Simulation summary

formula & functional & remark & migration barrier of the Ga interstitial or interstitialcy (along [001]) [eV] \\
\hline
Ga diffusion along the Σ5 (310)[001] symmetric tilt grain boundary in fcc Rh & r2SCAN & this method missed its lab check; may depend on the cell's width & 1.49 \\